Simulation summary

1. a-Ga-Zn-O (cation ratio Ga:Zn = 1:5), Zn atom (bonded to 3 O at 1.82 to 1.96 Å), melt-quench model no. 7, without defects: r2SCAN (remark: such values missed their lab check; a learned potential made the glass) quadrupole coupling C_Q of ⁶⁷Zn 54.8 MHz, field-gradient asymmetry η 0.63
2. baddeleyite (zirconium oxide), nickel dopant on a zirconium site, charge +1, spin 1/2, about C1 symmetry, nucleus: Zr with 7 O at 2.04 to 2.26 Å, 4.23 Å from the atom with the most spin: r²SCAN on HSE06 geometries (remark: hardly checked against measurements for such a metal; a lower, rearranged state exists; the isotropic part is numerically unsure by about 3 MHz; the isotropic part lacks core polarization; in a test radical the isotropic part was over 25% off the all-electron value) isotropic ⁹¹Zr hyperfine coupling a -0.45 MHz
3. InAs (indium monoarsenide) [F4̄3m], hydrostatic tensile loading: r2SCAN (remark: not checked against measurements) ideal hydrostatic tensile strength (first peak of the true stress) 8.71 GPa, engineering mean linear strain at the peak stress 14 %, ratio of the ideal strength to the triaxial modulus 3B 0.051
4. CdTe (cadmium(II) telluride), yttrium dopant on a cadmium site, most stable geometry for each charge state: HSE06 (remark: not checked against measurements) change in formation energy at a hydrostatic volume change of -1.5% (charge +1, Fermi level at the valence band top) 73 meV, change in formation energy at a hydrostatic volume change of +1.5% (charge +1, Fermi level at the valence band top) -70 meV, change in formation energy at -2% biaxial strain in the (001) plane (charge +1, Fermi level at the valence band top) 116 meV, change in formation energy at +2% biaxial strain in the (001) plane (charge +1, Fermi level at the valence band top) 19 meV, change in formation energy at -1% strain under uniaxial stress along [110] (charge +1, Fermi level at the valence band top) 55 meV, change in formation energy at +1% strain under uniaxial stress along [110] (charge +1, Fermi level at the valence band top) 6 meV
5. a-SiO₂ at a surface coverage of 4.1 OH/nm², reaction O-H* + O-SnMe3* → (O)2SnMe2* + CH4 (later ligand exchange; following O-H* + SnMe4 → O-SnMe3* + CH4; the grafted Sn is bonded to one O of the surface), in-plane supercell area of 1.45 nm²: RPBE//r²SCAN+rVV10 (remark: not checked against measurements; one patch of a glass that a learned potential made) reaction energy (to the separated products, at the best site found) -0.52 eV
6. near-interface O vacancy complexed with 2 H atoms at HfO₂/Ge(001), d = 0.4 Å from interface 1 (upper Ge(001)/a-HfO₂ interface) into amorphous HfO₂: r2SCAN (remark: one site in one model; includes a wider rearrangement of the stack; not checked against measurements) binding energy (positive if bound) relative to 2 free H atoms (charge 0 before and after) 5.79 eV, binding energy (positive if bound) relative to 2 free H atoms (Fermi level at the CBM of Ge) 5.79 eV
7. anatase (titanium(IV) oxide), chromium dopant on a titanium site, charge +2, spin 1, about Cs symmetry, nucleus: Ti with 6 O at 1.86 to 2.02 Å, 3.0 Å from the atom with the most spin, mean of 2 alike: DD-PBE0 on HSE06 geometries (remark: hardly checked against measurements for such a metal; a lower, rearranged state exists; the ground state is unsure) isotropic ⁴⁷Ti hyperfine coupling a -3.53 MHz, axial ⁴⁷Ti hyperfine coupling b (A∥ = a + 2b) -0.36 MHz
8. tetragonal rutile tin(IV) oxide, manganese dopant on a tin site, charge +1, spin 2, about C2v symmetry, nucleus: O with 1 Mn at 1.92 Å and 2 Sn at 2.09 to 2.11 Å, 1.92 Å from the atom with the most spin, mean of 4 alike: r²SCAN on HSE06 geometries (remark: in a test radical the isotropic part was over 25% off the all-electron value) isotropic ¹⁷O hyperfine coupling a -2.96 MHz, axial ¹⁷O hyperfine coupling b (A∥ = a + 2b) -4.47 MHz
9. SiH₂I₂* dissociation into SiHI₂* and H* on the Si-terminated (112) surface of tetragonal MoSi₂ with 5.6 preadsorbed I atoms per nm², in-plane cell area 1.24 nm²: optB88-vdW//rev-vdW-DF2 (remark: the same calculation in rev-vdW-DF2 missed its lab check on clean surfaces' barriers; the surface itself rearranges; the barrier may be far too high, as the path may not begin at the reactant's lowest pose; the layer rearranges into a higher form than its reference, and a lower one may exist; the search may have missed a lower arrangement of the layer) activation barrier from the adsorbed reactant 1.60 eV
10. clean GaAs(110) surface, surface As atom (bonded to 3 Ga, and to Si of the adsorbate; 0.3 Å below the adsorbate-free surface's top heavy atom) beside the adsorbed product of the step Si2Cl6 → SiCl3* + SiCl3* (SiCl3 = trichlorosilyl), coverage 0.74 × 10¹⁴ cm⁻²: r²SCAN+rVV10 (remark: the product may have lower forms) shortest bond length As-Ga 2.48 Å, longest bond length As-Ga 2.58 Å, bond length As-Si (to the adsorbate) 2.33 Å
11. H₂O₂-mediated cleavage of the Si-N bond of the silicon nitride cluster model SiF₃-N(SiH₃)₂ in water, the O-O bond of H₂O₂ staying intact, extra explicit waters: 3, etchant: 1 M, mechanism: associative: ωB97M-V/C-PCM//B3LYP-D4 (remark: this method missed its lab check; the change with temperature is unreliable; ωB97M-V's Si-N barriers are far below those from measured etch rates) log10 of the Eyring rate per bond in s⁻¹ (80 °C, 1 mol/L of etchant) 1.3
12. reactant complex of the gas-phase abstraction Pt(MeCp)(CH3)3 + F → Pt(cyclo[C(CH2)CHCHCHCH])(CH3)3 + HF, total electron spin 1/2: ωB97M-V//ωB97X-D3(BJ) (remark: not checked against measurements) enthalpy at 298 K relative to the separated reactants -184.6 kJ/mol